Calculated properties

HSE06 on r2SCAN geometries gives a Ga atom (bonded to 5 O at 1.82 to 2.21 Å) in amorphous Ga2O3 (defect-free, quenched sample 7) (remark: such values missed their lab check; a learned potential made the glass; the sign means little, as η is near 1) a C_Q (e²qQ/h) of ⁷¹Ga of 16.1 MHz.

DFT (r2SCAN) predicts that a Ga atom (bonded to 5 O; 2.56 Å from the defect) at an O vacancy (charge +2; the missing O was bonded to 3 Ga; nearest metals Ga at 2.2 Å, Ga at 2.5 Å, Ga at 2.6 Å, Ga at 3.1 Å and Zn at 3.1 Å) in amorphous Ga-Zn-O with Ga:Zn = 5:1 (remark: such values missed their lab check; a learned potential made the glass) has a C_Q (e²qQ/h) of ⁷¹Ga of 20.7 MHz and an EFG asymmetry parameter η of 0.41.

DFT (r2SCAN) predicts that a Ga atom (bonded to 4 O; 2.84 Å from the defect) at interstitial H (charge +1; as a hydroxyl; nearest metals Ga at 2.3 Å, Ga at 2.7 Å, In at 2.7 Å, Ga at 2.8 Å and Ga at 2.9 Å) in amorphous In-Ga-O with In:Ga = 1:2 (remark: such values missed their lab check; a learned potential made the glass; includes a lasting rearrangement of the glass) has a C_Q (e²qQ/h) of ⁷¹Ga of 22.6 MHz and an EFG asymmetry parameter η of 0.47.

HSE06 on r2SCAN geometries predicts that a Ga atom (bonded to 4 O at 1.80 to 1.92 Å) in amorphous Ga-Zn-O with Ga:Zn = 2:1 (quenched structure 6, no defects) (remark: such values missed their lab check; a learned potential made the glass) has a C_Q (e²qQ/h) of ⁷¹Ga of -24.5 MHz.

LAK on r2SCAN geometries predicts that a Ga atom (with a share of the trapped electrons; neighbours O at 1.90, 1.96 and 1.96 Å; nearest metal Ga at 2.48 Å; 2.41 Å from the defect) at interstitial H (charge -1; as a hydroxyl; nearest metals Ga at 2.4 Å, Ga at 2.5 Å, In at 2.6 Å, Ga at 3.0 Å and Ga at 3.1 Å) in amorphous In-Ga-O with In:Ga = 1:5 (remark: such values missed their lab check; a learned potential made the glass; metals trap two of the electrons, and in HSE06 such forms are almost never as stable as charge +1) has a C_Q (e²qQ/h) of ⁷¹Ga of -30.3 MHz and an EFG asymmetry parameter η of 0.42.

HSE06 on r2SCAN geometries predicts that a Ga atom (bonded to 4 O at 1.84 to 1.88 Å) in a-In–Ga–Zn–O with cation ratio In:Ga:Zn = 1:4:1 (quenched structure 6, no defects) (remark: such values missed their lab check; a learned potential made the glass) has a C_Q (e²qQ/h) of ⁷¹Ga of -9.2 MHz.